First-principles data

Calculations on the (131) surface of SrYGa3O7 [Cmm2] with r2SCAN+rVV10 yield a surface energy per unit area of 1.2 J m-2. Calculations on the (11$\bar{2}$2) surface of P4 Ru6 Ti1 [No. 187] with r2SCAN meta-GGA yield a surface energy per unit area of 2.1 J m-2. With r2SCAN meta-GGA, we obtain for the (01-11) surface of Au2Cd3 [P-3m1] a surface energy per unit area of 0.6 J m-2. Calculations on the (311) surface of Pt1 Y4 Zn1 [No. 216] with r2SCAN meta-GGA yield a surface energy per unit area of 1.2 J m-2. With r2SCAN+rVV10, we obtain for the (010) surface of Ag2 Ba1 S4 Sn1 [No. 23] a surface energy per unit area of 0.4 J m-2. With r2SCAN meta-GGA, we obtain for the (110) surface of MgSb2 [I4122] a surface energy per unit area of 0.4 J m-2. Calculations on the (11$\bar{2}$0) surface of Al1 Pt1 V1 [No. 194] with r2SCAN meta-GGA yield a surface energy per unit area of 1.9 J m-2. With r2SCAN+rVV10, we obtain for the (332) surface of Al1 Ge1 Th4 [No. 97] a surface energy per unit area of 1.5 J m-2. Calculations on the (11$\bar{2}$0) surface of Ag1 Cu1 Ga2 O4 [No. 187] with r2SCAN meta-GGA yield a surface energy per unit area of 1.1 J m-2. Calculations on the (110) surface of Y2Co3Al9 [Cmcm] (no spin) with r2SCAN meta-GGA yield a surface energy per unit area of 1.7 J m-2. Calculations on the (010) surface of CdGaSbS [Pca21] with r2SCAN meta-GGA yield a surface energy per unit area of 0.3 J m-2. Calculations on the (100) surface of Al3 Co4 Ti1 [No. 139] with r2SCAN meta-GGA yield a surface energy per unit area of 2.3 J m-2.